DFT results

Calculations on nickel interstitial at the Ga-core 30-degree Shockley partial in cubic GaP (F-43m) (Burgers vector 1/6⟨112⟩, line along ⟨110⟩, glide plane (111), core structure: glide set, with its core atoms paired along the line, one defect per 15.4 Å of line) with HSE06 on r2SCAN geometries (remark: not checked against measurements) yield a most stable charge state (at the core, Fermi level at mid-gap) of 0.00 e, a most stable charge state (in the bulk, Fermi level at mid-gap) of 0.00 e, a transition level above the bulk valence band (+2/0, at the core) of 0.75 eV and a transition level above the bulk valence band (+1/0, in the bulk) of 0.70 eV. With PBEsol on r2SCAN geometries, we obtain for an extra W atom in amorphous GeSe (Fermi level at mid-gap) (remark: not checked against measurements; a learned potential made the glass; no lower charge was tried) a most stable charge state of 0.00 e. Calculations on substitutional S on the Sb site at the Ga-core 90° Shockley partial in cubic GaSb (F-43m) (Burgers vector 1/6⟨112⟩, line along ⟨110⟩, glide plane (111), core structure: glide set, with the double-period reconstruction, one defect per 17.3 Å of line) with HSE06 on r2SCAN geometries (remark: not checked against measurements; an electronic state is unsure) yield a most stable charge state (at the core, Fermi level at mid-gap) of 1 e and a most stable charge state (in the bulk, Fermi level at mid-gap) of 1 e. With DFT (r2SCAN), we obtain for an extra iron atom in organosilicate glass (SiCOH) in which every Si bears one methyl group (E_F halfway between the valence and conduction band edges) (remark: not checked against measurements; the glass is a bond-switching model; a higher charge may be more stable) a most stable charge state of 1 e. With HSE06 on r2SCAN geometries, we obtain for zirconium interstitial in hydrogenated SiCN glass, 39 at.% hydrogen (E_F halfway between the valence and conduction band edges) (remark: not checked against measurements; the glass is a bond-switching model; no lower charge was tried) a most stable charge state of 0.00 e. Calculations on an extra gallium atom in amorphous SiO2 with an OH content of one group per six Si atoms (E_F halfway between the valence and conduction band edges) with HSE06 on r2SCAN geometries (remark: not checked against measurements; the glass is a bond-switching model) yield a most stable charge state of 1 e. With HSE06 on r2SCAN geometries, we obtain for substitutional Ge on the Al site at the Sb-core 30° Shockley partial in cubic AlSb (F-43m) (Burgers vector 1/6⟨112⟩, line along ⟨110⟩, glide plane (111), core structure: glide set, with its core atoms paired along the line, one defect per 17.5 Å of line) (remark: not checked against measurements) a most stable charge state (at the core, Fermi level at mid-gap) of -1 e, a most stable charge state (in the bulk, Fermi level at mid-gap) of 1 e, a transition level above the bulk valence band (+1/0, in the bulk) of 1.18 eV and a transition level above the bulk valence band (0/-1, in the bulk) of 1.50 eV. Calculations on Ir interstitial in amorphous SiOCN with an H content of 11% (E_F halfway between the valence and conduction band edges) with DD-PBE0 on r2SCAN geometries (remark: not checked against measurements; the glass is a bond-switching model) yield a most stable charge state of 0.00 e.